{"formula": "La-Cd compound LaCd4", "sg": "I4/mmm, no. 139", "case": "+5.4% [100]/[001] shear strain", "xc": "PET-OMAD-S (machine-learned potential)", "E_strain [meV/atom]": 6.385, "tangential stress [GPa]": 1.523}
{"formula": "ordered BiSbS1.5Te1.5", "sg": "Cm, no. 8", "case": "uniaxial strain ∥ [010]: +1.5%, transverse dimensions constant", "xc": "PBE+D3(BJ)", "E_strain [meV/atom]": 1.559, "σ (uniaxial, tension positive) [GPa]": 1.177}
{"formula": "rhombohedral perovskite potassium niobate", "case": "uniaxial strain ε = -2% along [11-20]", "xc": "PBEsol", "E_strain [meV/atom]": 2.866, "σ (uniaxial, tension positive) [GPa]": -3.729}
{"formula": "GeSiS2Se2", "sg": "C2", "case": "+0.5% uniaxial strain along [001]", "xc": "PET-OMat-S (machine-learned potential)", "E_strain [meV/atom]": 0.050, "σ (uniaxial, tension positive) [GPa]": 0.128}
{"formula": "ordered Sn0.2Si0.8C", "sg": "R3m, no. 160", "case": "under biaxial strain of +2.4% in the (10-10) plane, other dimensions fixed", "xc": "GFN1-xTB (tight binding)", "E_strain [meV/atom]": 19.41, "mean in-plane stress σ∥ (positive = tensile) [GPa]": 10.54}
{"formula": "ordered W0.25Mo0.75Se2", "sg": "Pmm2, no. 25", "case": "uniaxial strain ε = +0.75% along [100]", "xc": "rev-vdW-DF2", "E_strain [meV/atom]": 0.540, "σ (uniaxial, tension positive) [GPa]": 1.220}
{"formula": "rubidium tin bromide", "sg": "Pm-3m, no. 221", "case": "(111) in-plane biaxial strain of -1%", "xc": "PET-MAD-S 1.6+D3(BJ) (machine-learned potential)", "E_strain [meV/atom]": 0.531, "mean in-plane stress σ∥ (positive = tensile) [GPa]": -0.225}
{"formula": "2H-silicon carbide", "sg": "P63mc, no. 186", "case": "(0001) in-plane biaxial strain of -0.75%", "xc": "CHGNet 0.3.0 (machine-learned potential)", "E_strain [meV/atom]": 1.068, "mean in-plane stress σ∥ (positive = tensile) [GPa]": -2.324}
{"formula": "WAl5", "sg": "P6322", "case": "-0.8% uniaxial strain along [0001]", "xc": "PET-MAD-S 1.6 (machine-learned potential)", "E_strain [meV/atom]": 0.757, "σ (uniaxial, tension positive) [GPa]": -1.966}
{"formula": "Al1 La1 O6 Sn1 Ti1", "sg": "F-43m, no. 216", "case": "uniaxial strain ε = -2.4% along [001]", "xc": "PET-OMAD-S (machine-learned potential)", "E_strain [meV/atom]": 5.467, "σ (uniaxial, tension positive) [GPa]": -6.364}
{"formula": "CuAu-ordered Ga2PAs", "sg": "P-4m2", "case": "+0.5% biaxial strain in the (001) plane", "xc": "GFN1-xTB (tight binding)", "E_strain [meV/atom]": 0.338, "mean in-plane stress σ∥ (positive = tensile) [GPa]": 0.465}
{"formula": "Hg1 Se1 Te2 Zn2", "sg": "P3m1, no. 156", "case": "under biaxial strain of -3.6% in the (0001) plane, other dimensions fixed", "xc": "PBE+D3", "E_strain [meV/atom]": 27.16, "mean in-plane stress σ∥ (positive = tensile) [GPa]": -4.556}
{"formula": "Ge4 Pb1 Si4 Sn3", "sg": "Cm, no. 8", "case": "uniaxial strain ∥ [010]: +1%, transverse dimensions constant", "xc": "r2SCAN", "E_strain [meV/atom]": 0.906, "σ (uniaxial, tension positive) [GPa]": 1.233}
{"formula": "magnesium germanium nitride", "sg": "P3m1, no. 156", "case": "(0001) in-plane biaxial strain of -0.8%", "xc": "PBEsol", "E_strain [meV/atom]": 1.643, "mean in-plane stress σ∥ (positive = tensile) [GPa]": -2.624}
{"formula": "grattarolaite (Fe3PO7)", "sg": "R3m, no. 160", "case": "(0001) in-plane biaxial strain of -1.5%", "xc": "PET-OMat-S (machine-learned potential)", "remark": "not the ground state", "E_strain [meV/atom]": 2.811, "mean in-plane stress σ∥ (positive = tensile) [GPa]": -2.509}
{"formula": "W4S7Te", "sg": "Cm", "case": "+0.8% uniaxial strain along [100]", "xc": "PET-MAD-S 1.6+D3(BJ) (machine-learned potential)", "E_strain [meV/atom]": 0.810, "σ (uniaxial, tension positive) [GPa]": 1.697}